r²SCAN run on Fe3 Gd2 Ni7 (space group #12) finished: shear modulus = 64 GPa, Young's modulus = 167 GPa